| Compound | Symmetry | Case | Theory | Remark | ΔE_B(Sr 3d) relative to the perfect crystal [eV] | Initial-state contribution to the Sr 3d core-level shift relative to the perfect crystal [eV] | ΔE_B(Sr 3d) due to final-state effects (vs. the pristine host) [eV] |
|---|---|---|---|---|---|---|---|
| tetragonal SrTiO3 | I4/mcm | yttrium substituting for titanium, charge -1, atom: Sr with 12 O at 2.60 to 2.99 Å, 3.4 Å from the defect | r2SCAN ΔSCF | such values missed their lab check, which had only other elements | 0.12 | 0.14 | -0.02 |